Simulation summary

Q: What does HSE06 give for the (110) surface of RuSn (space group Pm-3m) (9.0 Å film)?
A: The computed bandgap is 0.00 eV.

Q: What does optPBE-vdW give for a (11-20)-oriented ordered Ga0.8Al0.2As0.8Sb0.2 surface (space group R3m, #160) (t_film = 4.1 Å)?
A: The computed bandgap is 1.47 eV.

Q: What does r2SCAN give for a (001)-oriented IrRh2 surface (space group I4_1/amd, #141) (t_film = 5.7 Å)?
A: The computed bandgap is 0.00 eV.

Q: What does HSE06 give for the (110) surface of Mn2AlSi (space group P4/mmm) (6.1 Å film)?
A: The computed bandgap is 0.00 eV.

Task: estimate the TASK result for the (010) surface of AgHgSI (space group P212121) (7.6 Å film).
Answer: computed bandgap 2.74 eV

Q: What does PBEsol give for IrAsTe (space group Pca2_1, #29)?
A: The computed bandgap is 0.63 eV.

Task: estimate the r2SCAN result for La2Y3Pt2 (space group P-1, #2).
Answer: computed bandgap 0.00 eV

Task: estimate the HISS result for Cs3AgF4 (space group Immm, #71).
Answer: computed bandgap 4.87 eV

Q: What does N12 give for a (110)-oriented Sc2IrPt surface (space group P4/mmm, #123) (t_film = 4.5 Å)?
A: The computed bandgap is 0.00 eV.

Task: estimate the r2SCAN+D3(BJ)-ATM result for SrBaCaNSb (space group Pmmm).
Answer: computed bandgap 0.00 eV

Task: estimate the HSE06 result for a film with its surfaces parallel to the (110) planes of MgRuGa (around 14 angstroms thick, outermost gallium swapped out for indium).
Answer: computed bandgap 0.00 eV

Q: What does HSE06 give for TiCoNiGa (space group F-43m, #216)?
A: The computed bandgap is 0.00 eV.